Simulation summary

Q: What does ωB97M-V without VV10//ωB97X-D3(BJ) give for gaseous CoCp(CO)(thf) (name: carbonyl(cyclopentadienyl)(tetrahydrofuran)cobalt) (remark: not checked against measurements; a ground state's spin is unsure)?
A: The average static electronic dipole polarizability is 21.9 Å3.

Task: estimate the ωB97M-V without VV10//ωB97X-D3(BJ) result for gaseous YCp2Br (name: bromobis(cyclopentadienyl)yttrium) (remark: not checked against measurements).
Answer: average static electronic dipole polarizability 23.7 Å3